Computed values

## monoclinic ZrO2, complex of carbon replacing oxygen and germanium replacing zirconium, charge -1, spin 1/2, on the O site with 4 Zr at a mean 2.21 Å, about C1 symmetry, nucleus: Zr with 6 O at 2.07 to 2.29 Å and 1 C at 2.50 Å, 2.5 Å from the atom with the most spin
HSE06 results
remark: this charge is never the stable one
quadrupole coupling eQVzz/h of ⁹¹Zr: -27.2 MHz
field-gradient asymmetry η: 0.13
net spin on the atom (in its Voronoi cell): 0.012 electrons
net s spin on the atom (in its PAW sphere): 0.001 electrons
net p spin on the atom (in its PAW sphere): 0.001 electrons
net d spin on the atom (in its PAW sphere): 0.004 electrons